First-principles data

Calculations on an inhibitor layer of aniline (bound by aniline + OH* → C6H6N* + H2O) on hydroxyl-covered wurtzite ZnO(0001) (bridging OH coverage 5.6 nm⁻²) (surface cell area 1.44 nm²) with HSE06-D3(BJ)//r2SCAN+rVV10 (remark: r2SCAN+rVV10 missed its lab check on layers' densities and losses) yield a differential reaction energy per molecule between coverages of 0 and 0.7 nm⁻² of -0.25 eV, a differential reaction energy per molecule between coverages of 0.7 and 1.4 nm⁻² of -0.27 eV, a differential reaction energy per molecule between coverages of 1.4 and 2.1 nm⁻² of -0.33 eV, a differential reaction energy per molecule between coverages of 2.1 and 2.8 nm⁻² of -0.42 eV, a differential reaction energy per molecule between coverages of 2.8 and 3.5 nm⁻² of 0.19 eV and a differential reaction energy per molecule between coverages of 3.5 and 4.2 nm⁻² of 0.16 eV.
Calculations on an inhibitor layer of bis(dimethylamino)dimethylsilane (bound by SiMe2(NMe2)2 + H* → SiC4H12N* + C2H7N) on amorphous TiO2 with 4.1 OH per nm² (1.46 nm² cell) with rev-vdW-DF2//r2SCAN+rVV10 (remark: r2SCAN+rVV10 missed its lab check on layers' densities and losses; one patch of a glass that a learned potential made) yield a differential reaction energy per molecule between coverages of 0 and 0.7 nm⁻² of -1.34 eV, a differential reaction energy per molecule between coverages of 0.7 and 1.4 nm⁻² of -1.25 eV, a differential reaction energy per molecule between coverages of 1.4 and 2 nm⁻² of -0.93 eV and a differential reaction energy per molecule between coverages of 2 and 2.7 nm⁻² of -0.51 eV.
With r2SCAN+rVV10, we obtain for an inhibitor layer of butyltrihydroxysilane (bound by Si(nBu)(OH)3 → SiC4H11O3* + ½ H2) on clean Ru(0001) surface (surface cell area 1.57 nm²) (remark: this method missed its lab check on layers' densities and losses) a differential reaction energy per molecule between coverages of 3.8 and 4.4 nm⁻² of -2.68 eV, a differential reaction energy per molecule between coverages of 4.4 and 5.1 nm⁻² of -1.19 eV and a differential reaction energy per molecule between coverages of 5.1 and 5.7 nm⁻² of -0.55 eV.
With rev-vdW-DF2, we obtain for an ordered monolayer of the carboxylic acid C7H6O2 (R-COOH → RCOO* + H*, R = phenyl, H* on a surface anion) on bare α-Al2O3(0001) (remark: not checked against measurements; a small difference, which magnifies errors) a differential reaction energy per molecule from 2.56 to 3.41 molecules/nm² (negative = favorable) of -3.0 eV and a differential reaction energy per molecule from 3.41 to 5.11 molecules/nm² (negative = favorable) of -2.1 eV.
Calculations on an inhibitor layer of pinacolborane (bound by HBpin → BC6H12O2* + ½ H2) on bare Mo(110) (1.54 nm² cell) with RPBE//r2SCAN+rVV10 (remark: r2SCAN+rVV10 missed its lab check on layers' densities and losses; this form may be reached only by further steps) yield a differential reaction energy per molecule between coverages of 0 and 0.7 nm⁻² of -0.14 eV, a differential reaction energy per molecule between coverages of 0.7 and 1.3 nm⁻² of 0.02 eV, a differential reaction energy per molecule between coverages of 1.3 and 2 nm⁻² of 0.44 eV and a differential reaction energy per molecule between coverages of 2 and 2.6 nm⁻² of 0.54 eV.
With BEEF-vdW on rev-vdW-DF2 geometries, we obtain for an ordered monolayer of the thiol C12H23F3S (R-SH → RS* + H*, R = 12,12,12-trifluorododecyl, H* on a surface anion) on unmodified Cu2O (111) surface (remark: not checked against measurements; a non-stoichiometric surface may be more stable; a small difference, which magnifies errors; at one density or more, includes a rearrangement of the surface) a differential reaction energy per molecule from 2.15 to 3.23 molecules/nm² (negative = favorable) of -2.5 eV.
With rev-vdW-DF2//r2SCAN+rVV10, we obtain for an inhibitor layer of butanethiol (bound by BuSH → C4H9S* + ½ H2) on clean Pt(111) surface (surface cell area 1.67 nm²) (remark: r2SCAN+rVV10 missed its lab check on layers' densities and losses) a differential reaction energy per molecule between coverages of 4.2 and 4.8 nm⁻² of -0.68 eV, a differential reaction energy per molecule between coverages of 4.8 and 5.4 nm⁻² of -0.69 eV and a differential reaction energy per molecule between coverages of 5.4 and 6 nm⁻² of 0.09 eV.
With rev-vdW-DF2//r2SCAN+rVV10, we obtain for an inhibitor layer of trimethylamine (bound by NMe3 → C3H8N* + ½ H2) on clean W(110) surface (surface cell area 1.48 nm²) (remark: r2SCAN+rVV10 missed its lab check on layers' densities and losses) a differential reaction energy per molecule between coverages of 0 and 0.7 nm⁻² of -1.31 eV and a differential reaction energy per molecule between coverages of 0.7 and 1.3 nm⁻² of -1.15 eV.